Calculated properties

DFT-r2SCAN gives Co substituting for Rh (12-fold site) in Rh3Si2 (P-3m1) (1 in 18) a lattice parameter along the a axis of 3.954 Å, a unit-cell parameter c of 5.039 Å, a mean distance between the dopant and its 12 nearest neighbours of 2.618 Å and a ΔV_atom/V_atom of -1.006 %.